Computed values

[SCAN] La2TaNbO8 (C2): computed minimum vertical band gap = 4.487 eV
[B3PW91] trigonal barium strontium niobium oxide (Ba3SrNb2O9) (P-3m1), under uniaxial strain of +2.4% in the [11-20] direction: computed minimum vertical band gap = 4.718 eV
[HSE06+D3(BJ)] rhombohedral Se5TeTi3 (R3), at the lattice parameters of Hf3Se5Te: computed minimum vertical band gap = 0.745 eV
[DFT-LDA] C4Se6 (P21/c): computed minimum vertical band gap = 1.071 eV
[HSE06 hybrid DFT] tetragonal cesium sodium tantalum selenide (CsNa2TaSe4) (I-42m), at the lattice parameters of CsNa2VSe4: computed minimum vertical band gap = 2.938 eV
[rev-vdW-DF2] pyrite N2Pt, under uniaxial strain of +1% in the [001] direction: computed minimum vertical band gap = 1.886 eV
[r2SCAN meta-GGA] cubic bismuth thallium fluoride (BiTlF6) (Fm-3m), under uniaxial strain of -2.4% in the [001] direction: computed minimum vertical band gap = 3.344 eV
[HSE06 hybrid DFT] hexagonal ClHOSr (P6_3mc), +0.75% equibiaxial strain in (11-20): computed minimum vertical band gap = 6.509 eV, strain energy Es = 0.295 meV/atom, ⟨σ∥⟩ (tension positive) = 0.464 GPa
[HSE06 hybrid DFT] trigonal BeSe2Te4Zn5 (P3m1): computed minimum vertical band gap = 1.685 eV, mh* (harmonic average over directions) = 0.324 mₑ
[HSE06 hybrid DFT] tetragonal copper mercury titanium sulfide (Cu2HgTiS4) (I-42m), under uniaxial strain of +1.5% in the [100] direction: computed minimum vertical band gap = 1.472 eV, strain energy Es = 0.435 meV/atom, uniaxial stress (tension positive) = 0.591 GPa
[HSE06 hybrid DFT] TiPt2S6 (P-31m): computed minimum vertical band gap = 1.674 eV
[GLLB-SC] HfTi3O8 (P2): computed minimum vertical band gap = 4.930 eV